{"formula": "Sc in fcc Cu (at the Σ5 (001) twist GB)", "case": "1.56 solute atoms per nm²", "xc": "PBEsol", "remark": "the same calculation in r2SCAN missed its lab check", "energy change on moving the solute from its most stable bulk Cu site to the most stable segregation site (negative if bound) [eV]": -0.63}